Q: What does revTPSS give for the (100) surface of orthorhombic ordered Ga0.8Al0.2Sb (space group Imm2, orthorhombic) (4.3 Å slab) (remark: doubtful: it includes the strain energy of another functional's geometry)?
A: The surface formation energy is 0.43 J/m2.

Task: estimate the WC result for the (11-20) surface of trigonal ScCu2InO4 (space group P-3m1, trigonal) (4.8 Å slab) (remark: doubtful: it includes the strain energy of another functional's geometry).
Answer: surface formation energy 1.19 J/m2